Computed values

With DD-r2SCAN, we obtain for the point defect La(Hf) in monoclinic hafnium oxide (M_tot = 2 μ_B at q = +1, M_tot = 1 μ_B at q = 0) (remark: the same atoms are lower as another defect; such values missed their lab check) a vertical PL energy, conduction band electron captured by the defect at q = +1 of 4.33 eV.